First-principles data

the aqueous oxidation of the Si-Si bond of SiH(OSiH3)(SiH3)-SiH3 (a cluster model of silicon's native oxide) by peracetic acid, 3 further explicit waters, etchant at 1 mol/L, multistep oxidation; ωB97M-V/SMD//B3LYP-D4 (remark: this method missed its lab check); Gibbs energy barrier at 25 °C (largest rise from the reactants or any minimum reached first) 87.6 kJ/mol; log10 of the Eyring rate per bond in s⁻¹ (25 °C, 1 mol/L of etchant) -2.6; log10 of the second-order Eyring rate constant per bond in L mol⁻¹ s⁻¹ (25 °C, dilute limit) -2.6
Si(OH)3-NHSiF3 + H3O⁺ acid hydrolysis reaction in water (Si–N cleavage, silicon nitride cluster model), extra explicit waters: 3, etchant: 1 M, mechanism: associative; ωB97M-V/C-PCM//B3LYP-D4 (remark: this method missed its lab check; probably too high, as the hydronium must stay beside the bond; ωB97M-V's Si-N barriers are far below those from measured etch rates); Gibbs energy barrier at 25 °C (largest rise from the reactants or any minimum reached first) 75.7 kJ/mol; log10 of the Eyring rate per bond in s⁻¹ (25 °C, 1 mol/L of etchant) -0.5
Si–O bond cleavage in the silicon oxynitride cluster model Si(NH2)3-OSiH3 by HF in aqueous solution, extra explicit waters: 3, etchant: 1 M, mechanism: associative; LC-ωPBE-D3(BJ)/SMD//B3LYP-D4 (remark: this method missed its lab check; probably overstates the barrier, as another protonated group would leave first); Gibbs energy barrier at 25 °C (largest rise from the reactants or any minimum reached first, even off the path) 71.8 kJ/mol; log10 of the Eyring rate per bond in s⁻¹ (25 °C, 1 mol/L of etchant) 0.2
Ge–H bond scission by HF(aq) in the GeH(SiH3)(OH)–H cluster model of SiGe, extra explicit waters: 3, etchant: 1 M, mechanism: associative; PBE0-D3(BJ)/SMD//B3LYP-D4 (remark: this method missed its lab check; ωB97M-V's barriers for Ge and SiGe are far above those from measured etch rates); Gibbs energy barrier at 25 °C (largest rise from the reactants or any minimum reached first) 118.5 kJ/mol; log10 of the Eyring rate per bond in s⁻¹ (25 °C, 1 mol/L of etchant) -8.0
OH⁻ attack on an In(OH)F(H2O)-NHIn(OH)2(H2O) cluster representing InN with In–N bond rupture in aqueous medium, hydrolytic pathway, 1 M etchant, 3 added explicit waters; ωB97M-V/C-PCM//B3LYP-D4 (remark: this method missed its lab check; the metal has fewer neighbors than in many solids, so may react far more easily than its film; the metal may hold too few waters; ωB97M-V's barriers on metals are below measured ones; forms with a further bridge, which can be much lower, were left out); Gibbs energy barrier at 25 °C (largest rise from the reactants or any minimum reached first) 48.7 kJ/mol; log10 of the Eyring rate per bond in s⁻¹ (25 °C, 1 mol/L of etchant) 4.3
Si–N bond-breaking reaction of SiF3-NHSiH3 (a cluster representing silicon nitride) with HF and H3PO4 in water, extra explicit H2O: 3, etchant: 1 mol/L, preassociated, mechanism: associative, path: alternative to lowest found; LC-ωPBE-D3(BJ)/SMD//B3LYP-D4 (remark: this method missed its lab check; rough, as a constrained structure stands in for a saddle; the vibrations don't confirm a saddle; ωB97M-V's Si-N barriers are far below those from measured etch rates); Gibbs energy barrier at 25 °C (largest rise from the reactants or any minimum reached first) 58.9 kJ/mol
aqueous cleavage of the Si-O bond of Si(OH)3-OAs(OH)2 (a cluster model of arsenic-doped oxide) by water (helped by H3PO4), 1 M etchant, 3 more waters treated explicitly, associative channel, distinct from the lowest-lying path found; ωB97M-V/SMD//B3LYP-D4 (remark: this method missed its lab check); Gibbs energy barrier at 25 °C (largest rise from the reactants or any minimum reached first) 78.4 kJ/mol
aqueous cleavage of the Si-O bond of Si(OH)2(O⁻)-OSiH3 (a cluster model of SiO2 in an alkali) by H3PO4, 1 M etchant, 3 more waters treated explicitly, associative channel, distinct from the lowest-lying path found; ωB97M-V/SMD//B3LYP-D4 (remark: this method missed its lab check); Gibbs energy barrier at 25 °C (largest rise from the reactants or any minimum reached first) 66.4 kJ/mol